Computed values

Crystal, Case, Method, Unit-cell edge length a [Å], Average bond length at the dopant site (6 nearest neighbors) [Å], per-atom volume change ΔV/V0 [%]
B1 indium phosphide, "gold-for-indium substitution (Au_In), 1-in-27 replacement", r²SCAN, 5.484, 2.589, -0.657